Relaxed structures from a DFT study of V at the Σ5 (310)[001] symmetric tilt grain boundary in fcc Cu

They can include metastable forms and reference structures, such as a clean host or a free molecule. Learned potentials proposed many of the starting structures, and made any amorphous part.

A periodic cell (Cu160V, net moment 2.9 μB), relaxed in r2SCAN with the first 24 atoms held:
161
Lattice="7.1513 5.6536 0 -7.1513 5.6536 0 0 0 23.2678" pbc="T T T"
Cu 0.894 0.896 0
Cu -4.469 4.713 0
Cu -0.894 4.713 0
Cu 2.682 4.714 0
Cu -2.682 6.549 0
Cu 0.894 6.549 0
Cu 4.47 6.549 0
Cu -0.894 10.367 0
Cu -2.681 3.13 1.147
Cu 0.894 3.131 1.147
Cu -2.682 8.784 1.147
Cu 0.894 8.784 1.147
Cu -0.894 1.404 1.563
Cu -4.469 7.059 1.563
Cu -0.894 7.058 1.563
Cu 2.682 7.058 1.563
Cu -0.894 1.404 21.704
Cu -4.469 7.059 21.704
Cu -0.894 7.058 21.704
Cu 2.682 7.058 21.704
Cu -2.681 3.13 22.12
Cu 0.894 3.131 22.12
Cu -2.682 8.784 22.12
Cu 0.894 8.784 22.12
Cu -6.257 5.356 2.089
Cu -2.683 5.356 2.089
Cu 0.893 5.355 2.094
Cu 4.471 5.355 2.09
Cu -4.468 3.697 2.691
Cu -0.893 3.694 2.697
Cu 2.681 3.693 2.701
Cu -0.893 9.35 2.692
Cu 0.895 1.95 3.282
Cu -2.685 7.606 3.283
Cu 0.894 7.607 3.271
Cu 4.474 7.605 3.28
Cu -4.47 5.927 3.816
Cu -0.901 5.929 3.811
Cu 2.688 5.929 3.811
Cu 6.262 5.928 3.815
Cu -2.685 4.237 4.37
Cu 0.893 4.234 4.38
Cu 4.475 4.236 4.369
Cu 0.897 9.89 4.373
Cu -0.89 8.192 4.947
Cu 2.684 8.194 4.943
Cu -0.887 2.534 4.959
Cu 2.679 2.531 4.963
Cu 0.898 0.833 5.525
Cu -2.689 6.488 5.523
Cu 0.892 6.494 5.485
Cu 4.481 6.489 5.52
Cu -4.475 4.803 6.078
Cu -0.9 4.8 6.061
Cu 2.693 4.794 6.051
Cu -0.881 10.452 6.07
Cu -2.685 3.106 6.619
Cu -2.672 8.746 6.622
Cu 0.899 8.752 6.635
Cu 0.893 3.093 6.655
Cu -0.872 1.397 7.228
Cu 2.674 7.045 7.18
Cu -4.483 7.058 7.243
Cu -0.883 7.053 7.197
Cu 0.896 5.382 7.701
Cu 4.488 5.34 7.759
Cu -6.25 5.37 7.799
Cu -2.691 5.366 7.772
Cu -4.474 3.67 8.319
Cu -0.91 3.682 8.303
Cu 2.7 3.687 8.289
Cu -0.871 9.326 8.31
Cu 4.438 7.578 8.813
Cu -2.648 7.605 8.871
Cu 0.911 7.568 8.905
Cu 0.878 1.964 8.993
Cu -4.461 5.924 9.533
Cu 2.724 5.922 9.479
Cu 6.259 5.899 9.504
Cu -0.916 5.954 9.505
Cu 0.89 4.372 9.869
Cu -2.677 4.244 10.011
Cu 0.923 9.85 10.046
Cu 4.48 4.247 10.056
Cu -1.101 2.444 10.446
Cu 2.804 2.522 10.434
Cu 2.723 8.102 10.471
Cu -0.867 8.185 10.468
Cu 0.851 2.891 11.644
Cu -4.407 4.597 11.629
Cu -0.848 4.676 11.633
Cu 2.606 4.742 11.632
Cu -6.148 6.249 11.606
Cu 4.409 6.481 11.623
V -2.644 6.566 11.633
Cu 0.843 6.618 11.634
Cu -0.897 10.371 11.63
Cu -1.115 2.446 12.815
Cu 2.812 2.532 12.834
Cu 2.729 8.107 12.796
Cu -0.867 8.189 12.798
Cu 4.485 4.253 13.209
Cu 0.924 9.858 13.21
Cu -2.68 4.252 13.253
Cu 0.892 4.39 13.4
Cu -4.464 5.931 13.726
Cu 2.731 5.928 13.788
Cu 6.261 5.906 13.757
Cu -0.919 5.959 13.76
Cu 0.876 1.974 14.266
Cu -2.646 7.611 14.397
Cu 0.914 7.573 14.357
Cu 4.439 7.586 14.458
Cu -4.475 3.677 14.945
Cu -0.91 3.689 14.96
Cu 2.699 3.693 14.978
Cu -0.868 9.333 14.953
Cu 4.492 5.345 15.506
Cu -6.249 5.377 15.463
Cu -2.691 5.371 15.493
Cu 0.896 5.39 15.567
Cu -0.87 1.403 16.036
Cu -4.485 7.062 16.019
Cu -0.881 7.057 16.068
Cu 2.675 7.051 16.085
Cu -2.685 3.112 16.648
Cu 0.894 3.099 16.609
Cu -2.671 8.751 16.642
Cu 0.901 8.757 16.629
Cu -4.476 4.808 17.187
Cu -0.901 4.803 17.205
Cu 2.693 4.8 17.215
Cu -0.88 10.457 17.196
Cu 0.898 0.836 17.74
Cu -2.689 6.492 17.741
Cu 4.483 6.494 17.745
Cu 0.895 6.498 17.781
Cu -0.887 2.538 18.308
Cu 2.678 2.534 18.302
Cu -0.891 8.194 18.319
Cu 2.683 8.197 18.324
Cu -2.685 4.241 18.896
Cu 0.894 4.236 18.887
Cu 4.476 4.239 18.896
Cu 0.897 9.893 18.893
Cu -4.47 5.929 19.45
Cu -0.9 5.93 19.456
Cu 2.689 5.931 19.456
Cu 6.262 5.93 19.451
Cu 0.896 1.952 19.984
Cu -2.684 7.609 19.983
Cu 0.895 7.61 19.995
Cu 4.474 7.608 19.986
Cu -4.469 3.698 20.577
Cu -0.893 3.695 20.57
Cu 2.681 3.694 20.567
Cu -0.893 9.351 20.575
Cu -6.256 5.358 21.177
Cu -2.682 5.357 21.177
Cu 0.896 5.356 21.172
Cu 4.472 5.356 21.177

A periodic cell (Cu159V, net moment 2.6 μB), relaxed in r2SCAN with the first 24 atoms held:
160
Lattice="7.1513 5.6536 0 -7.1513 5.6536 0 0 0 23.2678" pbc="T T T"
Cu 0.894 0.896 0
Cu -4.469 4.713 0
Cu -0.894 4.713 0
Cu 2.682 4.714 0
Cu -2.682 6.549 0
Cu 0.894 6.549 0
Cu 4.47 6.549 0
Cu -0.894 10.367 0
Cu -2.681 3.13 1.147
Cu 0.894 3.131 1.147
Cu -2.682 8.784 1.147
Cu 0.894 8.784 1.147
Cu -0.894 1.404 1.563
Cu -4.469 7.059 1.563
Cu -0.894 7.058 1.563
Cu 2.682 7.058 1.563
Cu -0.894 1.404 21.704
Cu -4.469 7.059 21.704
Cu -0.894 7.058 21.704
Cu 2.682 7.058 21.704
Cu -2.681 3.13 22.12
Cu 0.894 3.131 22.12
Cu -2.682 8.784 22.12
Cu 0.894 8.784 22.12
Cu -6.256 5.356 2.094
Cu -2.681 5.358 2.096
Cu 0.894 5.358 2.096
Cu 4.47 5.356 2.095
Cu -4.469 3.697 2.7
Cu -0.893 3.7 2.696
Cu 2.682 3.697 2.701
Cu -0.893 9.35 2.703
Cu 0.897 1.955 3.281
Cu -2.679 7.611 3.287
Cu 0.893 7.61 3.287
Cu 4.468 7.608 3.281
Cu -4.466 5.933 3.821
Cu -0.893 5.932 3.825
Cu 2.68 5.933 3.821
Cu 6.259 5.933 3.82
Cu -2.679 4.24 4.382
Cu 0.894 4.24 4.383
Cu 4.471 4.243 4.383
Cu 0.895 9.897 4.382
Cu -0.891 2.545 4.947
Cu 2.687 2.543 4.963
Cu -0.892 8.197 4.967
Cu 2.682 8.197 4.962
Cu 0.899 0.846 5.521
Cu -2.676 6.495 5.531
Cu 0.892 6.495 5.532
Cu 4.467 6.499 5.521
Cu -4.461 4.809 6.079
Cu -0.89 4.804 6.089
Cu 2.679 4.808 6.079
Cu -0.89 10.466 6.08
Cu -2.675 3.108 6.643
Cu 0.892 3.107 6.645
Cu -2.678 8.765 6.649
Cu 0.895 8.766 6.648
Cu -0.89 1.425 7.201
Cu -4.46 7.065 7.227
Cu -0.89 7.061 7.233
Cu 2.678 7.066 7.225
Cu -6.242 5.384 7.767
Cu -2.674 5.367 7.798
Cu 0.894 5.366 7.799
Cu 4.46 5.384 7.767
Cu -4.45 3.694 8.317
Cu -0.89 3.681 8.344
Cu 2.672 3.693 8.318
Cu -0.89 9.353 8.332
Cu 0.911 1.964 8.918
Cu -2.672 7.604 8.907
Cu 0.893 7.603 8.906
Cu 4.459 7.618 8.915
Cu 6.26 5.97 9.443
Cu -0.889 5.923 9.523
Cu -4.45 5.956 9.525
Cu 2.672 5.955 9.525
Cu 4.459 4.258 9.997
Cu 0.916 9.912 9.993
Cu -2.687 4.243 10.083
Cu 0.907 4.239 10.083
Cu -0.893 2.49 10.488
Cu 2.718 2.536 10.48
Cu -0.888 8.153 10.477
Cu 2.656 8.19 10.479
Cu 0.97 1.01 11.635
Cu -0.89 4.741 11.632
Cu -4.513 4.763 11.632
Cu 2.731 4.763 11.632
Cu -2.679 6.576 11.633
Cu 0.898 6.575 11.634
Cu 4.402 6.66 11.636
V -0.887 10.463 11.63
Cu -0.889 2.493 12.781
Cu 2.718 2.539 12.788
Cu -0.89 8.156 12.79
Cu 2.654 8.193 12.788
Cu -2.687 4.243 13.182
Cu 0.908 4.242 13.182
Cu 4.458 4.261 13.27
Cu 0.913 9.915 13.272
Cu -0.889 5.925 13.742
Cu -4.452 5.957 13.741
Cu 2.669 5.957 13.741
Cu 6.26 5.971 13.824
Cu 0.913 1.965 14.351
Cu -2.671 7.604 14.358
Cu 0.892 7.606 14.359
Cu 4.459 7.621 14.351
Cu -4.452 3.696 14.95
Cu -0.89 3.684 14.923
Cu 2.671 3.695 14.95
Cu -0.891 9.355 14.934
Cu -6.241 5.386 15.499
Cu -2.674 5.368 15.467
Cu 0.894 5.368 15.467
Cu 4.459 5.386 15.498
Cu -4.459 7.066 16.04
Cu -0.891 7.062 16.033
Cu 2.678 7.067 16.041
Cu -0.891 1.427 16.066
Cu -2.675 3.11 16.623
Cu 0.893 3.109 16.623
Cu -2.677 8.767 16.618
Cu 0.895 8.768 16.617
Cu -4.461 4.81 17.189
Cu -0.892 4.807 17.178
Cu 2.678 4.81 17.189
Cu -0.893 10.467 17.187
Cu 0.9 0.847 17.745
Cu -2.675 6.496 17.735
Cu 0.893 6.497 17.735
Cu 4.468 6.5 17.744
Cu -0.893 2.547 18.32
Cu 2.686 2.544 18.305
Cu -0.892 8.197 18.299
Cu 2.681 8.198 18.305
Cu -2.679 4.242 18.885
Cu 0.894 4.242 18.884
Cu 4.471 4.243 18.884
Cu 0.895 9.897 18.884
Cu -4.466 5.934 19.446
Cu -0.892 5.934 19.443
Cu 2.68 5.934 19.445
Cu 6.258 5.934 19.447
Cu 0.897 1.956 19.985
Cu -2.678 7.611 19.98
Cu 0.893 7.611 19.98
Cu 4.469 7.609 19.985
Cu -4.469 3.697 20.567
Cu -0.894 3.701 20.573
Cu 2.682 3.698 20.568
Cu -0.894 9.35 20.565
Cu -6.256 5.357 21.172
Cu -2.681 5.359 21.171
Cu 0.896 5.359 21.17
Cu 4.471 5.357 21.172

A slab (Cu159V, net moment 2.4 μB), relaxed in r2SCAN with the first 24 atoms held:
160
Lattice="7.1513 5.6536 0 -7.1513 5.6536 0 0 0 35.08" pbc="T T F"
Cu -0.896 1.426 16.55
Cu -4.472 7.081 16.55
Cu -0.896 7.08 16.55
Cu 2.679 7.08 16.55
Cu -2.684 3.153 16.962
Cu 0.891 3.153 16.962
Cu -2.684 8.807 16.962
Cu 0.891 8.807 16.962
Cu 0.891 0.918 18.105
Cu -4.472 4.739 18.09
Cu -0.896 4.739 18.09
Cu 2.679 4.74 18.09
Cu -2.684 6.572 18.105
Cu 0.891 6.572 18.105
Cu 4.467 6.572 18.105
Cu -0.896 10.393 18.09
Cu -2.684 3.146 19.253
Cu 0.891 3.147 19.253
Cu -2.684 8.8 19.253
Cu 0.891 8.8 19.253
Cu -0.896 1.416 19.671
Cu -4.472 7.071 19.671
Cu -0.896 7.07 19.671
Cu 2.679 7.07 19.671
Cu -4.465 4.874 6.496
Cu -0.889 4.873 6.496
Cu 2.687 4.874 6.496
Cu -0.889 10.528 6.497
Cu 0.899 0.874 7
Cu -2.677 6.527 7
Cu 0.899 6.527 7
Cu 4.474 6.527 7
Cu -0.889 2.56 7.477
Cu 2.687 2.561 7.476
Cu -0.889 8.214 7.476
Cu 2.686 8.214 7.476
Cu -2.677 4.226 8.011
Cu 0.899 4.226 8.011
Cu 4.474 4.227 8.011
Cu 0.899 9.881 8.011
Cu -4.466 5.981 8.635
Cu -0.89 5.981 8.634
Cu 2.686 5.981 8.635
Cu 6.261 5.981 8.635
Cu 0.898 2.028 9.193
Cu -2.678 7.681 9.192
Cu 0.897 7.681 9.192
Cu 4.473 7.681 9.193
Cu -4.467 3.71 9.75
Cu -0.891 3.71 9.75
Cu 2.684 3.71 9.75
Cu -0.891 9.363 9.749
Cu -6.255 5.393 10.311
Cu -2.679 5.393 10.311
Cu 0.896 5.393 10.311
Cu 4.472 5.392 10.311
Cu -0.891 1.437 10.883
Cu -4.466 7.09 10.883
Cu -0.891 7.089 10.883
Cu 2.684 7.09 10.883
Cu -2.68 3.133 11.454
Cu 0.896 3.133 11.454
Cu -2.68 8.786 11.453
Cu 0.896 8.786 11.453
Cu -4.468 4.827 12.017
Cu -0.892 4.827 12.018
Cu 2.684 4.827 12.017
Cu -0.892 10.481 12.015
Cu 0.896 0.863 12.577
Cu -2.68 6.516 12.578
Cu 0.895 6.516 12.578
Cu 4.471 6.517 12.577
Cu -0.893 2.562 13.144
Cu 2.683 2.563 13.144
Cu -0.893 8.217 13.144
Cu 2.682 8.216 13.144
Cu -2.683 4.262 13.719
Cu 0.894 4.262 13.719
Cu 4.469 4.262 13.718
Cu 0.893 9.915 13.717
Cu -4.472 5.955 14.284
Cu -0.895 5.955 14.284
Cu 2.681 5.955 14.284
Cu 6.256 5.955 14.283
Cu 0.893 1.978 14.823
Cu -2.684 7.631 14.823
Cu 0.892 7.631 14.823
Cu 4.468 7.631 14.823
Cu -4.472 3.718 15.404
Cu -0.896 3.717 15.402
Cu 2.68 3.718 15.404
Cu -0.896 9.371 15.404
Cu -6.259 5.379 16.005
Cu -2.683 5.379 16.005
Cu 0.892 5.379 16.005
Cu 4.469 5.379 16.005
Cu -6.259 5.372 20.201
Cu -2.684 5.374 20.2
Cu 0.891 5.374 20.2
Cu 4.465 5.372 20.202
Cu -4.472 3.713 20.801
Cu -0.896 3.713 20.805
Cu 2.679 3.711 20.802
Cu -0.896 9.364 20.805
Cu 0.888 1.969 21.392
Cu -2.681 7.624 21.395
Cu 0.89 7.625 21.396
Cu 4.471 7.623 21.391
Cu -4.47 5.945 21.931
Cu -0.895 5.945 21.937
Cu 2.68 5.945 21.931
Cu 6.256 5.948 21.921
Cu -2.683 4.256 22.49
Cu 0.895 4.255 22.489
Cu 4.466 4.257 22.488
Cu 0.895 9.911 22.488
Cu -0.895 2.552 23.07
Cu 2.675 2.558 23.06
Cu -0.894 8.216 23.08
Cu 2.688 8.212 23.059
Cu 0.898 0.865 23.641
Cu -2.686 6.508 23.638
Cu 0.897 6.509 23.638
Cu 4.464 6.519 23.641
Cu -4.472 4.823 24.2
Cu -0.894 4.807 24.194
Cu 2.681 4.824 24.198
Cu -0.895 10.494 24.18
Cu -2.686 3.13 24.77
Cu 0.897 3.128 24.771
Cu -2.693 8.78 24.759
Cu 0.902 8.78 24.758
Cu -0.895 1.439 25.348
Cu -4.466 7.107 25.338
Cu -0.893 7.068 25.331
Cu 2.677 7.107 25.338
Cu -6.249 5.429 25.905
Cu -2.695 5.411 25.896
Cu 0.905 5.411 25.896
Cu 4.459 5.429 25.905
Cu -0.894 3.726 26.449
Cu -4.489 3.717 26.46
Cu 2.702 3.715 26.461
V -0.894 9.354 26.5
Cu 0.885 1.977 27.077
Cu -2.699 7.595 27.105
Cu 0.916 7.595 27.105
Cu 4.479 7.633 27.076
Cu -4.49 5.948 27.618
Cu 2.704 5.947 27.619
Cu -0.892 5.96 27.607
Cu 6.255 5.978 27.66
Cu -2.691 4.28 28.084
Cu 0.905 4.278 28.084
Cu 4.458 4.265 28.157
Cu 0.906 9.922 28.156
Cu 2.656 2.602 28.602
Cu -0.895 2.662 28.607
Cu 2.709 8.258 28.602
Cu -0.892 8.258 28.665

A slab (Cu159V, net moment 2.4 μB), relaxed in r2SCAN with the first 24 atoms held:
160
Lattice="7.1513 5.6536 0 -7.1513 5.6536 0 0 0 35.08" pbc="T T F"
Cu -0.896 1.426 16.55
Cu -4.472 7.081 16.55
Cu -0.896 7.08 16.55
Cu 2.679 7.08 16.55
Cu -2.684 3.153 16.962
Cu 0.891 3.153 16.962
Cu -2.684 8.807 16.962
Cu 0.891 8.807 16.962
Cu 0.891 0.918 18.105
Cu -4.472 4.739 18.09
Cu -0.896 4.739 18.09
Cu 2.679 4.74 18.09
Cu -2.684 6.572 18.105
Cu 0.891 6.572 18.105
Cu 4.467 6.572 18.105
Cu -0.896 10.393 18.09
Cu -2.684 3.146 19.253
Cu 0.891 3.147 19.253
Cu -2.684 8.8 19.253
Cu 0.891 8.8 19.253
Cu -0.896 1.416 19.671
Cu -4.472 7.071 19.671
Cu -0.896 7.07 19.671
Cu 2.679 7.07 19.671
Cu -4.465 4.874 6.497
Cu -0.89 4.874 6.497
Cu 2.686 4.874 6.498
Cu -0.89 10.527 6.497
Cu 0.898 0.874 7.001
Cu -2.678 6.527 7.001
Cu 0.898 6.527 7.001
Cu 4.474 6.527 7.001
Cu -0.89 2.56 7.477
Cu 2.686 2.561 7.477
Cu -0.89 8.214 7.477
Cu 2.686 8.214 7.477
Cu -2.678 4.227 8.012
Cu 0.898 4.227 8.012
Cu 4.474 4.227 8.012
Cu 0.898 9.881 8.012
Cu -4.466 5.982 8.636
Cu -0.89 5.982 8.636
Cu 2.685 5.982 8.636
Cu 6.261 5.982 8.636
Cu 0.897 2.028 9.193
Cu -2.679 7.681 9.194
Cu 0.897 7.681 9.193
Cu 4.472 7.682 9.193
Cu -4.467 3.71 9.75
Cu -0.892 3.71 9.75
Cu 2.684 3.71 9.751
Cu -0.892 9.364 9.751
Cu -6.256 5.393 10.312
Cu -2.68 5.393 10.312
Cu 0.896 5.393 10.312
Cu 4.472 5.393 10.312
Cu -0.892 1.436 10.884
Cu -4.468 7.09 10.884
Cu -0.892 7.09 10.884
Cu 2.684 7.09 10.884
Cu -2.68 3.132 11.454
Cu 0.895 3.132 11.454
Cu -2.68 8.787 11.454
Cu 0.895 8.786 11.454
Cu -4.468 4.827 12.017
Cu -0.893 4.827 12.017
Cu 2.683 4.827 12.018
Cu -0.892 10.481 12.018
Cu 0.895 0.862 12.579
Cu -2.681 6.516 12.578
Cu 0.894 6.516 12.579
Cu 4.47 6.516 12.579
Cu -0.894 2.562 13.145
Cu 2.682 2.563 13.145
Cu -0.894 8.216 13.145
Cu 2.682 8.216 13.145
Cu -2.683 4.261 13.718
Cu 0.893 4.261 13.718
Cu 4.469 4.261 13.719
Cu 0.894 9.915 13.718
Cu -4.471 5.954 14.284
Cu -0.896 5.954 14.284
Cu 2.679 5.955 14.285
Cu 6.256 5.954 14.285
Cu 0.892 1.977 14.824
Cu -2.684 7.631 14.825
Cu 0.892 7.631 14.824
Cu 4.468 7.631 14.825
Cu -4.472 3.718 15.404
Cu -0.897 3.718 15.404
Cu 2.679 3.718 15.404
Cu -0.896 9.371 15.404
Cu -6.259 5.379 16.005
Cu -2.684 5.379 16.006
Cu 0.892 5.379 16.006
Cu 4.468 5.379 16.005
Cu -6.262 5.372 20.201
Cu -2.684 5.375 20.203
Cu 0.893 5.371 20.201
Cu 4.467 5.37 20.203
Cu -4.469 3.714 20.799
Cu -0.9 3.713 20.799
Cu 2.682 3.71 20.807
Cu -0.899 9.363 20.809
Cu 0.893 1.969 21.392
Cu -2.683 7.621 21.397
Cu 0.891 7.622 21.392
Cu 4.467 7.627 21.383
Cu -4.471 5.943 21.936
Cu -0.893 5.942 21.935
Cu 2.68 5.946 21.929
Cu 6.257 5.946 21.93
Cu -2.682 4.249 22.493
Cu 0.889 4.25 22.483
Cu 4.469 4.253 22.503
Cu 0.899 9.905 22.482
Cu -0.89 2.567 23.065
Cu 2.681 2.552 23.071
Cu -0.893 8.206 23.072
Cu 2.676 8.22 23.064
Cu 0.892 0.858 23.639
Cu -2.681 6.497 23.638
Cu 0.894 6.512 23.639
Cu 4.468 6.529 23.619
Cu -4.476 4.82 24.206
Cu -0.888 4.82 24.206
Cu 2.674 4.821 24.189
Cu -0.889 10.475 24.189
Cu -2.682 3.122 24.776
Cu 0.905 3.135 24.766
Cu -2.682 8.75 24.774
Cu 0.883 8.789 24.766
Cu -0.878 1.467 25.334
Cu -4.481 7.084 25.345
Cu -0.883 7.083 25.345
Cu 2.666 7.12 25.335
Cu -6.283 5.41 25.908
Cu -2.682 5.413 25.899
Cu 0.919 5.409 25.909
V 4.47 5.418 25.934
Cu -4.473 3.726 26.455
Cu -0.889 3.725 26.456
Cu 2.67 3.685 26.472
Cu -0.879 9.339 26.473
Cu 0.872 1.951 27.083
Cu -2.679 7.6 27.093
Cu 0.919 7.604 27.083
Cu 4.471 7.655 27.109
Cu -4.49 5.942 27.617
Cu -0.872 5.941 27.617
Cu 2.688 5.952 27.673
Cu 6.253 5.954 27.673
Cu 0.903 4.249 28.102
Cu -2.681 4.304 28.106
Cu 0.888 9.903 28.102
Cu 4.471 4.216 28.155
Cu -0.891 2.64 28.609
Cu 2.66 2.562 28.605
Cu -0.869 8.215 28.605
Cu 2.682 8.293 28.608

A slab (Cu159V, net moment 2.8 μB), relaxed in r2SCAN with the first 24 atoms held:
160
Lattice="7.1513 5.6536 0 -7.1513 5.6536 0 0 0 35.08" pbc="T T F"
Cu -0.896 1.426 16.55
Cu -4.472 7.081 16.55
Cu -0.896 7.08 16.55
Cu 2.679 7.08 16.55
Cu -2.684 3.153 16.962
Cu 0.891 3.153 16.962
Cu -2.684 8.807 16.962
Cu 0.891 8.807 16.962
Cu 0.891 0.918 18.105
Cu -4.472 4.739 18.09
Cu -0.896 4.739 18.09
Cu 2.679 4.74 18.09
Cu -2.684 6.572 18.105
Cu 0.891 6.572 18.105
Cu 4.467 6.572 18.105
Cu -0.896 10.393 18.09
Cu -2.684 3.146 19.253
Cu 0.891 3.147 19.253
Cu -2.684 8.8 19.253
Cu 0.891 8.8 19.253
Cu -0.896 1.416 19.671
Cu -4.472 7.071 19.671
Cu -0.896 7.07 19.671
Cu 2.679 7.07 19.671
Cu -4.465 4.873 6.498
Cu -0.889 4.873 6.497
Cu 2.686 4.873 6.497
Cu -0.889 10.527 6.497
Cu 0.898 0.873 7.001
Cu -2.677 6.526 7.002
Cu 0.898 6.526 7.001
Cu 4.474 6.527 7
Cu -0.889 2.56 7.477
Cu 2.686 2.56 7.477
Cu -0.889 8.213 7.478
Cu 2.686 8.213 7.478
Cu -2.677 4.226 8.012
Cu 0.898 4.226 8.012
Cu 4.474 4.226 8.012
Cu 0.898 9.88 8.012
Cu -4.466 5.981 8.636
Cu -0.89 5.981 8.636
Cu 2.685 5.981 8.636
Cu 6.261 5.981 8.636
Cu 0.897 2.027 9.193
Cu -2.679 7.681 9.194
Cu 0.897 7.681 9.193
Cu 4.473 7.681 9.193
Cu -4.468 3.709 9.75
Cu -0.891 3.709 9.751
Cu 2.684 3.709 9.75
Cu -0.891 9.363 9.75
Cu -6.256 5.392 10.312
Cu -2.68 5.392 10.312
Cu 0.896 5.392 10.312
Cu 4.472 5.392 10.312
Cu -0.892 1.435 10.884
Cu -4.467 7.089 10.884
Cu -0.892 7.089 10.884
Cu 2.684 7.089 10.884
Cu -2.68 3.132 11.453
Cu 0.896 3.132 11.454
Cu -2.68 8.786 11.454
Cu 0.895 8.786 11.454
Cu -4.468 4.827 12.017
Cu -0.892 4.827 12.017
Cu 2.683 4.826 12.018
Cu -0.892 10.48 12.018
Cu 0.895 0.862 12.578
Cu -2.681 6.516 12.578
Cu 0.895 6.515 12.578
Cu 4.471 6.515 12.579
Cu -0.893 2.562 13.144
Cu 2.682 2.561 13.145
Cu -0.893 8.215 13.145
Cu 2.682 8.216 13.144
Cu -2.683 4.261 13.718
Cu 0.893 4.261 13.718
Cu 4.469 4.261 13.72
Cu 0.893 9.914 13.718
Cu -4.471 5.954 14.285
Cu -0.896 5.954 14.285
Cu 2.68 5.954 14.285
Cu 6.256 5.954 14.285
Cu 0.892 1.977 14.824
Cu -2.683 7.63 14.825
Cu 0.892 7.63 14.824
Cu 4.467 7.631 14.825
Cu -4.472 3.717 15.404
Cu -0.896 3.717 15.403
Cu 2.679 3.718 15.404
Cu -0.896 9.371 15.404
Cu -6.259 5.379 16.005
Cu -2.684 5.379 16.006
Cu 0.891 5.378 16.005
Cu 4.468 5.379 16.007
Cu -6.261 5.372 20.201
Cu -2.685 5.372 20.201
Cu 0.892 5.373 20.201
Cu 4.467 5.372 20.194
Cu -4.472 3.713 20.802
Cu -0.897 3.713 20.802
Cu 2.679 3.711 20.803
Cu -0.896 9.364 20.803
Cu 0.892 1.969 21.393
Cu -2.683 7.62 21.393
Cu 0.894 7.623 21.392
Cu 4.468 7.625 21.395
Cu -4.47 5.945 21.933
Cu -0.894 5.945 21.934
Cu 2.688 5.943 21.929
Cu 6.25 5.943 21.929
Cu -2.682 4.257 22.492
Cu 0.895 4.255 22.488
Cu 4.469 4.251 22.484
Cu 0.892 9.909 22.489
Cu -0.893 2.561 23.068
Cu 2.68 2.56 23.067
Cu -0.893 8.213 23.067
Cu 2.682 8.214 23.068
Cu 0.883 0.857 23.627
Cu -2.682 6.516 23.645
Cu 0.905 6.51 23.628
Cu 4.469 6.504 23.64
Cu -4.475 4.819 24.195
Cu -0.889 4.82 24.195
Cu 2.684 4.821 24.198
Cu -0.897 10.474 24.198
Cu -2.681 3.114 24.76
Cu 0.894 3.128 24.766
Cu -2.682 8.788 24.771
Cu 0.892 8.78 24.768
Cu -0.895 1.441 25.336
Cu -4.484 7.091 25.326
Cu -0.88 7.091 25.326
Cu 2.684 7.095 25.335
Cu -6.263 5.417 25.887
Cu -2.681 5.388 25.881
Cu 0.9 5.418 25.887
Cu 4.469 5.407 25.917
Cu -4.474 3.713 26.445
Cu -0.888 3.713 26.445
Cu 2.676 3.724 26.468
Cu -0.887 9.379 26.468
Cu 0.9 1.968 27.08
V -2.68 7.597 27.144
Cu 0.89 7.623 27.079
Cu 4.471 7.63 27.072
Cu -4.528 5.927 27.633
Cu -0.832 5.927 27.635
Cu 2.679 5.967 27.614
Cu 6.261 5.967 27.613
Cu -2.68 4.319 28.085
Cu 0.911 4.26 28.09
Cu 0.88 9.915 28.09
Cu 4.471 4.28 28.151
Cu -0.903 2.631 28.59
Cu 2.693 8.285 28.59
Cu 2.64 2.605 28.672
Cu -0.849 8.26 28.672
